DFT results

tetragonal NbRu2RhAl2 [P4mm], (1 1 0) face, d_slab = 8.6 Å; r2SCAN+SOC; work function Φ: 4.6 eV
monoclinic Pt2NiCu3 [C2/m], (1 0 0) face, d_slab = 15.6 Å; r²SCAN; work function Φ: 4.9 eV
Sc3Ir2Ga4, (001) thin film, approximately 14 Å thick, indexed in the ordered unit cell, with Zn on the outermost Ga sites; HSE06; work function Φ: 3.9 eV
Mo5Se8Te2, Sc substituting for Mo (site 4 of 5) in a sheet, 10% Sc; r2SCAN+rVV10; work function Φ: 5.4 eV
monoclinic La3Pt2Ge4 [C2/m], (0 1 0) face, d_slab = 8.7 Å; r2SCAN+D3(BJ)-ATM; work function Φ: 3.7 eV
cubic Sc2PdAg [Fm-3m], (1 1 0) face, d_slab = 7.0 Å; AM05; work function Φ: 3.0 eV
monoclinic Ca4Rh2Zn3 [C2/m], (1 0 0) face, d_slab = 14.5 Å; SG4; work function Φ: 2.4 eV
tetragonal SrAu2Ge2 [P4/nmm], (1 1 0) face, d_slab = 4.4 Å; r2SCAN+SOC; work function Φ: 3.3 eV
orthorhombic Pd3Au3Cu2 [Immm], (1 0 0) face, d_slab = 5.9 Å; r2SCAN+SOC; work function Φ: 5.0 eV
tetragonal Ba2SrMg [P4mm], (1 1 0) face, d_slab = 15.0 Å; r²SCAN; work function Φ: 2.5 eV
ScMoB2 [Amm2], (010) surface, 9.7 Å film; rev-vdW-DF2; work function Φ: 3.7 eV
tetragonal Hf4MoPd3 [P4/mmm], (1 1 0) face, d_slab = 11.5 Å; vdW-DF-cx; work function Φ: 3.7 eV
tetragonal Ir2CuO6 [P42/mnm], (1 0 0) face, d_slab = 8.9 Å; HSE06; work function Φ: 7.2 eV
rocksalt NpS, (0 0 1) face, d_slab = 10.8 Å; PBEsol+D4; work function Φ: 3.0 eV
Ti4Nb2Mo, (001) thin film, approximately 12 Å in thickness, {11-20}-oriented in the parent hexagonal frame, chromium in place of the outermost niobium; HSE06; work function Φ: 4.2 eV
tetragonal Nb2Ru3In [P4/mmm], (1 1 0) face, d_slab = 9.0 Å; HSE06; work function Φ: 4.6 eV